Computed values

compound	case	method	remark	⟨ICOHP⟩ of N–Ir bonds, added N bound to 3 Ir [eV]	mean ICOBI per N–Ir bond, added N with 3 Ir neighbors
initially bare Ir(100), after adsorbing 13.6 N per nm²	1.18 nm² cell	r2SCAN+rVV10	a rebuilt layer, which a real surface needn't reach; from a provisional projection	-5.01	0.69